Compound & Space group & Case & Method & Remark & Result \\
\hline
Ta6V2Pd & Immm & - & PET-OMat-S (machine-learned potential) & - & E_f -0.1 eV atom⁻¹ \\
CaMgAg4Au & I-4m2 & - & HSE12s & - & theoretical band gap E_g 0.0 eV \\
Mg2AuAg & P4/mmm & neutral Au-on-Ag antisite, 32-atom cell & r2SCAN & - & avg. 1NN radial relaxation around the defect (+ outward, − inward) -0.032 Å; maximum displacement of a host atom from its unrelaxed position 0.054 Å \\
Zr2BiAs & P63/mmc & In substitutional on Bi, 1 in 8 & PBEsol & - & mean density of states in a window of roughly ±0.4 eV centred on E_F 0.445 states/eV per atom \\
(1 0 0)-oriented HfCrN surface & P4/nmm & 7.7 Å film & PBEsol & doubtful & WF 3.8 eV \\
Rh2PtIn & I4/mmm & Cd substitutional on In, 1 in 8 & r²SCAN+rVV10+SOC & - & mean density of states in a window of roughly ±0.4 eV centred on E_F 1.010 states/eV per atom \\
ordered NpOI0.5Br0.5 & Imma & - & rev-vdW-DF2 & - & largest local magnetic moment (spin contribution) 3.896 μ_B \\
Cu2ZnGaTe4 & I-42m & neutral Cu vacancy, 32-atom cell, from the pure elements & BEEF-vdW & doubtful: it includes the strain energy of another functional's geometry & energy of formation 0.6 eV \\
YNbO4 & P2/c & - & r2SCAN & - & electron effective mass 1.93 m0 \\
KCaCl3 & Cmcm & neutral Ca vacancy, 30-atom cell, from the pure elements & PBEsol & doubtful: the cell, or its vacuum, may be too small for this result & energy of formation 9.3 eV \\
(1 0 0)-oriented PdNi4 surface & C2/m & 10.8 Å film & PBEsol & - & net magnetic moment μ 0.6 μ_B/atom \\
TiPt5P & P4/mmm & - & r2SCAN & - & lattice parameter a 3.933 Å; length of lattice vector c 6.879 Å \\
Si3CGe2 & C2221 & Sn substitutional on C, 1 in 4 & HSE06 & - & theoretical largest energy gap near the Fermi level 0.324 eV; theoretical gap between the highest occupied and lowest unoccupied levels 0.324 eV \\
Y2Ni4CuAs3 & P-4m2 & neutral Ni vacancy (site 1 of 3), 30-atom cell & r2SCAN & - & mean density of states in a window of roughly ±0.4 eV centred on E_F 0.516 states/eV per atom \\
ordered Cs0.75Rb0.25AuO & Imm2 & - & r2SCAN & - & cell volume per atom 26 Å³ per atom \\
ordered PbSe0.25Te0.75 & Pmmm & Sn substitutional on Pb (site 3 of 3), 1 in 16 & r2SCAN & - & lattice parameter a 4.550 Å; unit-cell edge length b 6.452 Å; length of lattice vector c 9.107 Å; average distance from the dopant site to its 6 nearest neighbors 3.185 Å; volume change per atom -0.483 % \\